DFT results

* InGaZnO4 with an amorphous structure, Ga atom (with a share of the trapped electrons; neighbours O at 1.84, 1.87, 1.90 and 1.91 Å; nearest metal In at 3.07 Å; 2.26 Å from the defect) at an O vacancy (charge 0; the missing O was bonded to 1 In, 1 Ga and 1 Zn; nearest metals In at 1.8 Å, Zn at 1.9 Å, Ga at 2.3 Å, In at 2.9 Å and In at 3.5 Å): HSE06 ΔSCF on r2SCAN geometries (remark: not checked against measurements; a learned potential made the glass) Ga 2p core-level shift (CLS) from the mean Ga binding energy in the pristine film 0.37 eV